Computed values

cubic antiperovskite Ca3SnO; HSE; net moment: 0.00 μB per atom
Mn3Al4 in Immm; r²SCAN (remark: the magnetic order is undecided); net moment: 0.00 μB per atom
MgZnGe2AsP3 in P1; r2SCAN+rVV10; net moment: 0.00 μB per atom
AcWO4Cl in P21/c; r²SCAN; net moment: 0.00 μB per atom
Sc3Zr7Mo2N12 in C2/m; r²SCAN; net moment: 0.00 μB per atom
Ca6TaO8 in Fm-3m; r²SCAN (remark: the magnetic order is undecided); net moment: 0.02 μB per atom
HfSnS3 in Pnma; r²SCAN; net moment: 0.00 μB per atom
LiAgSiS3 in Cc; r2SCAN+rVV10; net moment: 0.00 μB per atom
YIr3Sn2 in Pmmn; r²SCAN; net moment: 0.00 μB per atom
YB3O6 in Ibam; r²SCAN; net moment: 0.00 μB per atom
PbCu4Au3O12 in Im-3; r2SCAN+U; net moment: 0.00 μB per atom
Ni5PdAl2 in P4/mmm; r²SCAN; net moment: 0.21 μB per atom
LaZr3N5 in C2/m; r²SCAN; net moment: 0.00 μB per atom
NaNb6Ge6Sb6 in P4/nmm; r²SCAN; net moment: 0.00 μB per atom
Co3Ni2Pt in C2/m; r²SCAN; net moment: 1.25 μB per atom
InV3O6 in C2/m; r2SCAN+rVV10 (remark: the magnetic order is undecided); net moment: 0.40 μB per atom
TiAl in R-3m; r²SCAN (remark: the magnetic order is undecided); net moment: 0.00 μB per atom
RbBa3Hf3O8ClF2 in P4/nmm; r²SCAN; net moment: 0.00 μB per atom
Sc4AsTe3 in Cmmm; r2SCAN+rVV10; net moment: 0.00 μB per atom
Nb2Ni3Si in R-3m; r²SCAN; net moment: 0.47 μB per atom
Mo2O3 in Pbcn; HSE; net moment: 0.00 μB per atom
Sn2IrO6 in Cmmm; r²SCAN (remark: the magnetic order is undecided); net moment: 0.03 μB per atom
GdCu5In in R-3m; r²SCAN (remark: the magnetic order is undecided); net moment: 1.04 μB per atom
ordered Mg0.5Cd0.5Se in P-4m2; r²SCAN; net moment: 0.00 μB per atom
YRu6As4 in P-6m2; r²SCAN; net moment: 0.00 μB per atom
Na2C13(BH4) in P3; r2SCAN+rVV10; net moment: 0.00 μB per atom
Sc4RuRhPb2 in P4/mmm; r²SCAN; net moment: 0.00 μB per atom
HfNiGe in F-43m; r2SCANh; net moment: 0.00 μB per atom
Ni6In4SnBi3 in R3m; r²SCAN; net moment: 0.00 μB per atom
Ca3SiO in I41/a; r2SCAN+rVV10; net moment: 0.00 μB per atom
KBaSrYTi4O12 in Amm2; HSE; net moment: 0.00 μB per atom
BaCdO2 in Pnma; r²SCAN; net moment: 0.00 μB per atom